First-principles data

Q: What does DFT-r2SCAN give for TaNbPt₄Al₁₀ in Cmmm (remark: doubtful: the cells may differ in a second way, such as a distortion that only some of them made, so their differences needn't come from the stated change)?
A: The enthalpy of mixing ΔH_mix from the I4/mmm end members NbPt₂Al₅ and TaPt₂Al₅ is 6.153 meV/atom.